## Ir7Al (Fm-3m)
GFN1-xTB (tight binding) results
average volume per atom: 14.3 A^3/atom

## RuFeP2 (P2_1/m), (001) plane strained biaxially by +0.5%
PET-OMat-S (machine-learned potential) results
average volume per atom: 12.6 A^3/atom

## SrCaPd2CuGe3 (P1), -1% uniaxial strain along [001]
HSE06 results
average volume per atom: 20.5 A^3/atom

## Sr3Ta2HfO9 (P-3m1)
PBEsol results
average volume per atom: 13.2 A^3/atom

## RhCo4NiGa2 (R-3m)
PBEsol results
average volume per atom: 11.5 A^3/atom

## LaGaAsBi (C2221), at 0.5 GPa
PET-OMat-S (machine-learned potential) results
average volume per atom: 26.8 A^3/atom

## In2Ga3Al2P7 (R3m)
r2SCAN results
average volume per atom: 21.8 A^3/atom

## CoCu2Al4 (C2/m)
EAM (force field) results
remark: doubtful: it relaxed to a cell whose proportions differ from the given one's by over 8%
average volume per atom: 14.6 A^3/atom

## stannite Cu2CdGeSe4 (I-42m)
r2SCAN results
average volume per atom: 23.1 A^3/atom

## PdSiSe3 (C2/m), +1% uniaxial strain along [100]
rev-vdW-DF2 results
average volume per atom: 24.0 A^3/atom

## NbPdSi (Pnma), -1% biaxial strain in the (001) plane
HSE06 results
average volume per atom: 14.8 A^3/atom

## LaSc3O6 (Imm2), (010) plane strained biaxially by -1%
r2SCAN results
average volume per atom: 12.5 A^3/atom

## YSc2In2N5 (C2/c)
r2SCAN results
average volume per atom: 12.6 A^3/atom

## CuS2O7 (P-1), external pressure of 9 GPa
r2SCAN results
average volume per atom: 11.3 A^3/atom

## FeCo5Li2 (I4/mmm), -1.6% uniaxial strain along [100]
PET-OMat-S (machine-learned potential) results
average volume per atom: 11.0 A^3/atom

## Mn4NiC2As (P-6m2), (11-20) plane strained biaxially by +1.6%
r2SCAN results
remark: doubtful
average volume per atom: 11.3 A^3/atom